{"compound": "trigonal Zn3Cd2MgO6", "space_group": "P3m1", "method": "PBE", "lattice parameter a [angstrom]": 3.388, "c-axis length [angstrom]": 16.67}
{"compound": "orthorhombic Al4GaAs5", "space_group": "Imm2", "system": "point defect V_{As}⁰ (next to 2 Al and 2 Ga), 30-atom cell, from the pure elements", "method": "PW91", "remark": "doubtful: it includes the strain energy of another functional's geometry", "ΔEf [eV]": 3.44}